Computed values

We ran HSE06+D3(BJ) on Ta2Sn3Te10 (space group P-3m1, no. 164) (ε_biax = +1% in the (0001) plane) and found that its N(E) within ~0.4 eV of EF is 0.345 states/eV per atom.
When ordered Mg0.5Cd0.5Te (space group Amm2, no. 38) is calculated with SOGGA, the lowest photon energy hν with α ≥ 10 μm⁻¹ is 2.513 eV, the reflectance (589 nm) is 27.52 %, the refractive index at a wavelength of 589 nm is 3.196, the absorption index k at 589 nm is 0.182, the refractive index at a wavelength of 193 nm is 1.135 and the absorption index k at 193 nm is 2.462.
We ran GGA-PBEsol on Cu3IrGa8 (space group Pm-3m, no. 221) (remark: doubtful) and found that its N(E) within ~0.4 eV of EF is 0.379 states/eV per atom.
When Co3AuNi4 (space group Cm, no. 8) is calculated with HSE, the magnetic moment per atom is 1.2 μ_B/atom.
We ran optPBE-vdW on FeCoNi2 (space group I4/mmm, no. 139) and found that its N(E) within ~0.2 eV of EF is 0.649 states/eV per atom, its average Fermi velocity is 3.461 10⁵ m/s, its spin polarization around the Fermi energy is -51.79 % and its largest on-site spin moment is 2.719 Bohr magnetons.
When BiCN2F (space group Cmcm) is calculated with r²SCAN, the calculated direct band gap is 1.795 eV.
We ran HSE on Mg2SnSiN4 (space group Ama2) and found that its calculated band-gap energy is 2.2 eV.
When Cr2GaN (space group R3m) (spins ferromagnetic) is calculated with vdW-DF-C09 (remark: doubtful: it includes the strain energy of another functional's geometry), the ΔEf is -0.5 eV per atom.